Computed values

- orthorhombic TiCo<sub>2</sub>CuAlGa [Pmc2<sub>1</sub>], SL with (m, n) = (2, 2): DFT-PBEsol density of states within about 0.4 eV of the Fermi level 0.580 states/eV per atom
- trigonal PdPt<sub>2</sub>NiSi<sub>2</sub> [P3m1]: vdW-DF-C09 density of states within about 0.4 eV of the Fermi level 0.311 states/eV per atom
- Ni2Pd2Au [Pmmm], 1 + 1 superlattice: hybrid DFT (HSE06) (remark: doubtful: the run may have ended in a false, metastable or unconverged electronic or spin state) density of states within about 0.4 eV of the Fermi level 0.321 states/eV per atom, spin polarisation near the Fermi level -38.02 %, largest spin moment on one atom 1.343 μB
- orthorhombic TaNbB<sub>3</sub> [Amm2], SL with (m, n) = (1, 1): DFT (r2SCAN) density of states within about 0.4 eV of the Fermi level 0.260 states/eV per atom
- rhombohedral IrPtAl<sub>2</sub> [R-3m], SL with (m, n) = (4, 4): v2-sregTM density of states within about 0.4 eV of the Fermi level 0.356 states/eV per atom
- orthorhombic PrNi<sub>2</sub>In [Pmma]: LDA+U density of states within about 0.4 eV of the Fermi level 0.625 states/eV per atom, spin polarisation near the Fermi level 3.87 %, largest spin moment on one atom 1.939 μB
- orthorhombic YLuLa<sub>6</sub>O<sub>2</sub> [Pmma], SL with (m, n) = (2, 2): DFT (r2SCAN) density of states within about 0.4 eV of the Fermi level 0.899 states/eV per atom
- TiPdNiAl [F-43m]: DFT (r2SCAN) density of states within about 0.4 eV of the Fermi level 0.730 states/eV per atom
- hexagonal VNiSi [P6<sub>3</sub>/mmc]: hybrid DFT (HSE06) density of states within about 0.4 eV of the Fermi level 0.547 states/eV per atom
- trigonal Hf<sub>6</sub>Ge<sub>2</sub>N [P-31m]: r2SCAN+rVV10 density of states within about 0.4 eV of the Fermi level 0.653 states/eV per atom
- monoclinic TaVNi<sub>6</sub> [P2<sub>1</sub>/m], SL with (m, n) = (2, 2): DFT (r2SCAN) density of states within about 0.4 eV of the Fermi level 0.717 states/eV per atom
- rhombohedral Mg<sub>4</sub>RhNiAuAg [R-3m], SL with (m, n) = (2, 2): DFT-PBEsol density of states within about 0.4 eV of the Fermi level 0.433 states/eV per atom
- alpha-VIr [Cmmm]: WC density of states within about 0.4 eV of the Fermi level 0.753 states/eV per atom
- Zr2Nb2AlGa [P4/nmm], 2 + 2 superlattice: DFT (r2SCAN) density of states within about 0.4 eV of the Fermi level 0.804 states/eV per atom
- BaMg2Pt [Cmcm]: mBEEF density of states within about 0.4 eV of the Fermi level 0.524 states/eV per atom
- B2 MgLi [Pm-3m]: WC density of states within about 0.4 eV of the Fermi level 0.412 states/eV per atom
- monoclinic Co<sub>2</sub>NiCuAl<sub>2</sub>In<sub>2</sub> [Pm], SL with (m, n) = (2, 2): hybrid DFT (HSE06) density of states within about 0.4 eV of the Fermi level 0.240 states/eV per atom, spin polarisation near the Fermi level -21.34 %, largest spin moment on one atom 1.682 μB
- LaAg2Al2 [I4/mmm]: DFT (LDA) density of states within about 0.4 eV of the Fermi level 0.647 states/eV per atom
- tetragonal ordered Ba<sub>0.25</sub>Sr<sub>0.75</sub>InAs<sub>0.5</sub>P<sub>0.5</sub> [I4mm], SL with (m, n) = (1, 1): hybrid DFT (HSE06) density of states within about 0.4 eV of the Fermi level 0.197 states/eV per atom
- BaAg2SbAs [I4mm], 3 + 3 superlattice: DFT-PBEsol density of states within about 0.4 eV of the Fermi level 0.357 states/eV per atom
- orthorhombic AgAu [Pmma], SL with (m, n) = (1, 1): HISS (remark: doubtful: the k-mesh, or the interpolation on it, may be too coarse) density of states within about 0.4 eV of the Fermi level 0.202 states/eV per atom
- cubic NbCo<sub>4</sub>Cu [F-43m]: OFR2 density of states within about 0.4 eV of the Fermi level 1.148 states/eV per atom, spin polarisation near the Fermi level -48.24 %, largest spin moment on one atom 1.116 μB
- tetragonal UAsSe [P4/nmm]: BEEF-vdW density of states within about 0.4 eV of the Fermi level 1.450 states/eV per atom, spin polarisation near the Fermi level 83.55 %, largest spin moment on one atom 2.383 μB [lab value: ordered moment = 1.36 μB (for U, neutron diffraction)]
- monoclinic In<sub>2</sub>Ag<sub>3</sub>Au<sub>3</sub>Sb<sub>2</sub> [P2<sub>1</sub>/m], SL with (m, n) = (2, 2): DFT (r2SCAN) density of states within about 0.4 eV of the Fermi level 0.353 states/eV per atom
- tetragonal Mo<sub>2</sub>Ag<sub>2</sub>CuAl<sub>3</sub> [P4mm]: OFR2 (remark: doubtful: the average over energy may be far from the value at the Fermi level itself, and can even change the other way) density of states within about 0.4 eV of the Fermi level 0.607 states/eV per atom
- cubic Li<sub>2</sub>YAg [F-43m]: r2SCAN-L density of states within about 0.4 eV of the Fermi level 0.928 states/eV per atom
- cubic KFeO<sub>3</sub> [Pm-3m]: vdW-DF-C09 density of states within about 0.4 eV of the Fermi level 0.476 states/eV per atom, spin polarisation near the Fermi level -27.51 %, largest spin moment on one atom 2.555 μB
- monoclinic CuAl<sub>4</sub> [C2/m]: SCAN density of states within about 0.4 eV of the Fermi level 0.348 states/eV per atom
- tetragonal MoFePt<sub>2</sub> [P4/mmm]: DFT (LDA) density of states within about 0.4 eV of the Fermi level 0.775 states/eV per atom, spin polarisation near the Fermi level -22.75 %, shear modulus (Hill average) 146.9 GPa, Young's modulus (Hill average) 374.9 GPa, elastic constant C11 543.6 GPa, elastic constant C12 97.73 GPa
- orthorhombic Mn<sub>2</sub>FeGe<sub>3</sub> [Cmmm]: hybrid DFT (HSE06) density of states within about 0.4 eV of the Fermi level 0.329 states/eV per atom, spin polarisation near the Fermi level 11.47 %, largest spin moment on one atom 3.084 μB
- tetragonal TaRu [P4/nmm]: DFT-PBEsol density of states within about 0.4 eV of the Fermi level 0.878 states/eV per atom
- trigonal ZrNbC [P-3m1], SL with (m, n) = (4, 4): DFT-PBEsol density of states within about 0.4 eV of the Fermi level 0.737 states/eV per atom